Computed values

r²SCAN with spin–orbit coupling gives potassium barium tin telluride (K2BaSnTe4) [I-42m, No. 121] a valence split off energy of 0.44 eV, a valence spin splitting of 11 meV, a valence spin splitting coefficient α of 0.26 eV Å and a conduction spin splitting of 0.00 meV.
r²SCAN with spin–orbit coupling gives cesium rubidium actinium fluoride (CsRb2AcF6) [C2/m, No. 12] a valence split off energy of 0.58 eV, a valence spin splitting of 0.00 meV, a valence spin splitting coefficient α of 0.00 eV Å, a conduction spin splitting of 0.00 meV and a conduction spin splitting coefficient α of 0.00 eV Å.
r²SCAN with spin–orbit coupling predicts that cesium sodium indium chloride (Cs2NaInCl6) [Fm-3m, No. 225] has a valence split off energy of 0.066 eV, a valence spin splitting of 0.00 meV, a valence spin splitting coefficient α of 0.00 eV Å, a conduction spin splitting of 0.00 meV and a conduction spin splitting coefficient α of 0.00 eV Å.
r²SCAN with spin–orbit coupling predicts that magnesium mercury selenide (MgHg3Se4) [P-43m, No. 215] has a valence split off energy of 0.27 eV, a valence spin splitting of 11 meV and a conduction spin splitting of 0.00 meV.
r²SCAN with spin–orbit coupling predicts that Ge7Si9 [P1, No. 1] has a valence split off energy of 0.16 eV, a valence spin splitting of 0.00 meV and a conduction spin splitting of 1 meV.
r²SCAN with spin–orbit coupling predicts that potassium hexabromopalladate (K2PdBr6) [Fm-3m, No. 225] has a valence split off energy of 0.28 eV, a valence spin splitting of 0.00 meV, a valence spin splitting coefficient α of 0.00 eV Å, a conduction spin splitting of 0.00 meV and a conduction spin splitting coefficient α of 0.00 eV Å.
r²SCAN with spin–orbit coupling gives barium calcium cadmium antimonide (BaCaCdSb2) [Cmc21, No. 36] a valence split off energy of 0.61 eV, a valence spin splitting of 14 meV, a valence spin splitting coefficient α of 0.51 eV Å, a conduction spin splitting of 0.00 meV and a conduction spin splitting coefficient α of 0.13 eV Å.
r²SCAN with spin–orbit coupling gives chalcopyrite BeSnAs2 [I-42d, No. 122] a valence split off energy of 0.33 eV, a valence spin splitting of 1 meV, a valence spin splitting coefficient α of 0.11 eV Å and a conduction spin splitting of 1 meV.
r²SCAN with spin–orbit coupling predicts that zinc-blende CdTe [F-43m] has a valence split off energy of 0.83 eV, a valence spin splitting of 0.00 meV and a conduction spin splitting of 0.00 meV.
r²SCAN with spin–orbit coupling gives zinc selenogallate (ZnGa2Se4) [P-42m, No. 111] a valence split off energy of 0.37 eV, a valence spin splitting of 0.00 meV, a valence spin splitting coefficient α of 0.05 eV Å, a conduction spin splitting of 0.00 meV and a conduction spin splitting coefficient α of 0.07 eV Å.
r²SCAN with spin–orbit coupling predicts that sodium yttrium hafnium sulfide (Na3Y3HfS8) [R-3m, No. 166] has a valence split off energy of 0.13 eV, a valence spin splitting of 0.00 meV, a valence spin splitting coefficient α of 0.00 eV Å, a conduction spin splitting of 0.00 meV and a conduction spin splitting coefficient α of 0.00 eV Å.
r²SCAN with spin–orbit coupling gives yttrium scandium fluoride (YScF6) [Fm-3m, No. 225] a valence split off energy of 0.032 eV, a valence spin splitting of 0.00 meV, a valence spin splitting coefficient α of 0.00 eV Å, a conduction split off energy of 0.029 eV and a conduction spin splitting of 0.00 meV.
r²SCAN with spin–orbit coupling predicts that aluminum tin telluride (Al2SnTe) [I-42d, No. 122] has a valence split off energy of 0.57 eV, a valence spin splitting of 6 meV and a conduction spin splitting of 0.00 meV.
r²SCAN with spin–orbit coupling predicts that trilithium antimonide (Li3Sb) [Fm-3m, No. 225] has a valence split off energy of 0.62 eV, a valence spin splitting of 0.00 meV, a valence spin splitting coefficient α of 0.00 eV Å, a conduction spin splitting of 0.00 meV and a conduction spin splitting coefficient α of 0.00 eV Å.
r²SCAN with spin–orbit coupling gives Sr2NiZrO6 [Fm-3m] a valence split off energy of 0.019 eV, a valence spin splitting of 0.00 meV, a valence spin splitting coefficient α of 0.00 eV Å, a conduction spin splitting of 0.00 meV and a conduction spin splitting coefficient α of 0.00 eV Å.
r²SCAN with spin–orbit coupling predicts that Cu2Ga2TeS3 [C2, No. 5] has a valence split off energy of 0.11 eV, a valence spin splitting of 4 meV, a valence spin splitting coefficient α of 0.33 eV Å, a conduction spin splitting of 4 meV and a conduction spin splitting coefficient α of 0.32 eV Å.
r²SCAN with spin–orbit coupling predicts that Li3(NH3)12AsSe4 [I-43m] has a valence split off energy of 0.19 eV, a valence spin splitting of 0.00 meV and a conduction spin splitting of 0.00 meV.
r²SCAN with spin–orbit coupling gives Sr2ZnP2 [Ibam] a valence split off energy of 0.058 eV, a valence spin splitting of 0.00 meV, a valence spin splitting coefficient α of 0.00 eV Å, a conduction spin splitting of 0.00 meV and a conduction spin splitting coefficient α of 0.00 eV Å.
r²SCAN with spin–orbit coupling gives potassium calcium uranium sulfide (K4CaU3S12) [Im-3m, No. 229] a valence split off energy of 0.047 eV, a valence spin splitting of 0.00 meV, a valence spin splitting coefficient α of 0.00 eV Å, a conduction spin splitting of 0.00 meV and a conduction spin splitting coefficient α of 0.00 eV Å.
r²SCAN with spin–orbit coupling predicts that lanthanum fluoride sulfide (LaSF) [P63/mmc, No. 194] has a valence split off energy of 0.17 eV, a valence spin splitting of 0.00 meV, a valence spin splitting coefficient α of 0.00 eV Å, a conduction spin splitting of 0.00 meV and a conduction spin splitting coefficient α of 0.00 eV Å.
r²SCAN with spin–orbit coupling gives cesium lanthanum sulfide (CsLaS2) [R-3m, No. 166] a valence split off energy of 0.12 eV, a valence spin splitting of 0.00 meV, a valence spin splitting coefficient α of 0.00 eV Å, a conduction spin splitting of 0.00 meV and a conduction spin splitting coefficient α of 0.00 eV Å.
r²SCAN with spin–orbit coupling predicts that cesium protactinium oxide (CsPaO3) [Pm-3m, No. 221] has a valence split off energy of 1.43 eV, a valence spin splitting of 0.00 meV, a valence spin splitting coefficient α of 0.00 eV Å, a conduction spin splitting of 0.00 meV and a conduction spin splitting coefficient α of 0.00 eV Å.
r²SCAN with spin–orbit coupling predicts that strontium calcium sulfide (Sr5CaS6) [C2/m, No. 12] has a valence split off energy of 0.10 eV, a valence spin splitting of 0.00 meV, a valence spin splitting coefficient α of 0.00 eV Å, a conduction spin splitting of 0.00 meV and a conduction spin splitting coefficient α of 0.00 eV Å.
r²SCAN with spin–orbit coupling gives lithium rhodium fluoride (Li4RhF7) [F-43m, No. 216] a valence split off energy of 0.24 eV, a valence spin splitting of 15 meV, a valence spin splitting coefficient α of 0.06 eV Å and a conduction spin splitting of 0.00 meV.